DFT results

formula	case	method	remark	result
gas-phase ion-pair formation e⁻ + ZnMe2(NH3) → ZnMe(NH3)⁺ + CH3⁻ + e⁻	-	r2SCAN-D4//ωB97X-D3(BJ)	not checked against measurements	thermochemical threshold energy at 0 K 8.13 eV
OH-terminated amorphous HfO2 (6.7 OH nm⁻²)	reaction O-H* + MoO2Br2 → O-MoO2Br* + HBr, surface cell area 1.19 nm²	ωB97M-V//r2SCAN+rVV10	not checked against measurements; one patch of a glass that a learned potential made	reaction energy (from the separated reactants to the adsorbed products) -1.40 eV; reaction energy (from the separated reactants to the separated products) -1.18 eV; desorption energy of the gaseous product 0.23 eV
amorphous 1:3:6 indium-gallium-zinc oxide	H atom (neighbours Zn at 1.61 Å (which has 3 O), Zn at 1.65 Å (3 O); nearest O at 2.55 and 2.65 Å) at interstitial H (charge -1; as H on metal; nearest metals Zn at 1.6 Å, Zn at 1.6 Å, In at 2.7 Å, Zn at 3.1 Å and Zn at 3.2 Å)	HSE06 on r2SCAN geometries	such values missed their lab check, which had only other elements; a learned potential made the glass; usually not the lowest form at this charge; includes a lasting rearrangement of the glass	quadrupole coupling C_Q of ²H 0.077 MHz; field-gradient asymmetry η 0.37
gaseous Ta(iPr)Cl3	name: trichloro(isopropyl)tantalum	ωB97M-V//ωB97X-D3(BJ)	not checked against measurements	adiabatic ionization energy (the cation is rearranged) 6.63 eV
BO(ads) on RhAl(110) with Al/Rh termination	-	optB88-vdW//rev-vdW-DF2	the same calculation in rev-vdW-DF2 missed its lab check	formation energy (against BH3(g), H2O(g) and H2(g)) -2.10 eV
amorphous 3:1:1 indium-gallium-zinc oxide	O atom (neighbours Ga at 1.82 Å (which has 5 O), Zn at 1.93 Å (4 O), In at 2.11 Å (5 O); 2.78 Å from the defect) at an O vacancy (charge +2; the missing O was bonded to 2 In and 1 Zn; nearest metals In at 2.6 Å, In at 2.6 Å, Zn at 2.9 Å, Ga at 3.1 Å and In at 3.5 Å)	r2SCAN with a full core hole	such values missed their lab check; a learned potential made the glass; includes a lasting rearrangement of the glass	shift of the onset of the O K-edge absorption (relative to the same atom without the defect) -0.75 eV; shift of the centroid of the O K-edge absorption (relative to the same atom without the defect) 0.19 eV
aqueous conversion of [Ce(C2HO4)(H2O)7]²⁺ (capped square antiprismatic, doublet, ligand bound by 2 carboxyl O, protonated at carboxyl O) to [Ce(C2HO4)(H2O)8]²⁺ (tricapped trigonal prismatic, doublet, ligand bound by 1 carboxyl O, protonated at carboxyl O)	balanced by liquid water; ligand, in any protonation state: oxalate	r2SCAN-D4/SMD//B3LYP-D4 with no outer waters	not checked against measurements; Ce's f orbital was held fixed, which can move it by several kJ/mol	standard Gibbs energy change at 25 °C 5.2 kJ/mol
strontium-doped Zn0.67Mg0.33O, rocksalt phase, doping level 8.33% of cation sites	cell and ions relaxed to zero stress, single Zn28Mg16Sr4O48 SQS cell	HSE06 on r2SCAN+rVV10 geometries	not checked against measurements	highest filled level relative to the wurtzite phase's (aligned at the anions) 0.30 eV; lowest empty level relative to the wurtzite phase's (aligned at the anions) 0.44 eV
model SiOCH: methylated a-SiO2, 2.8 Si-CH3 nm⁻², 1.4 OH nm⁻²	reaction O-[C4H12NSi]* + Ta(NMe2)5 → O-Ta(NMe2)4* + [C4H12NSi]NMe2 (Ta(NMe2)5 = pentakis(dimethylamido)tantalum) at a full inhibitor layer of bis(dimethylamino)dimethylsilane (bound by SiMe2(NMe2)2 + H* → SiC4H12N* + C2H7N; 0.7 per nm²), 1.45 nm² supercell, gas pressure 10 Pa	transition-state theory on r2SCAN+rVV10	not checked against measurements; a higher saddle may lie on the way; from a constrained structure, not a true saddle; one patch of a glass that a learned potential made; the slab may have a lower form; with estimated vibrations	log10 of the prefactor of the reaction from the adsorbed state in s⁻¹ (250 °C) 13.9; log10 of the rate constant of the reaction from the adsorbed state in s⁻¹ (250 °C) -15.4
the reaction H2* → 2 H* on Al/Ni-terminated NiAl(110)	-	r2SCAN+rVV10//rev-vdW-DF2	the same calculation in rev-vdW-DF2 missed its lab check; DFT didn't follow the whole path	activation barrier from the adsorbed reactant 0.01 eV; energy of the transition state relative to the gas-phase reactant -0.03 eV
CHC(CH)N/CoSi2(111) (Si-terminated, Si precoverage 16.1 nm⁻²)	supercell area of 1.12 nm²	optB88-vdW//rev-vdW-DF2	the same calculation in rev-vdW-DF2 missed its lab check on clean surfaces	formation energy (against CH4(g), NH3(g) and H2(g)) 5.63 eV; change in adsorption energy from the clean surface (positive if weaker) 1.23 eV
reaction Ru(acac)2(CO)2* → Ru(acac)(CO)2* + acac* on Ru(10-15)	acac: acetylacetonate	RPBE//rev-vdW-DF2	DFT didn't follow the whole path; the reactant is unbound in this method, so this means little	activation barrier from the adsorbed reactant 0.00 eV